First-principles data

NaGaSeTe (I2_12_12_1) was studied in r2SCAN, where its lowest optical phonon at the zone centre (negative if imaginary) equals 45.13 cm⁻¹, its mean electronic relative permittivity equals 5.588 and its long-wavelength refractive index (mean over directions) equals 2.364.